First-principles data

We ran r2SCAN on monoclinic Ir₄Fe [C2/m] (biaxially strained by -1% in the (001) plane) and found that its net magnetization is 0.0 μB/atom.
We ran BEEF-vdW on Mg2Sc2Co [I4/mmm] (at 8 GPa) and found that its net magnetization is 0.1 μB/atom.
We ran r2SCAN on tetragonal Co₅Pd₄Fe₄ [I4/m] and found that its net magnetization is 1.7 μB/atom.
We ran TM on monoclinic Ir₂Fe [C2/m] (moments aligned in the same direction) and found that its net magnetization is 0.8 μB/atom.
When orthorhombic Mn₂CaO₃ [Cmmm] is calculated with r2SCAN+rVV10, the net magnetization is 1.3 μB/atom.
When rhombohedral Pb₂MnPtO₆ [R3̄] is calculated with r2SCAN, the net magnetization is 0.3 μB/atom.
We ran LDA on VReSe2Te2 [P-6m2] and found that its net magnetization is 0.1 μB/atom.
When tetragonal Ni₄Pt₂FeMn [P4̄m2] is calculated with N12, the net magnetization is 1.1 μB/atom.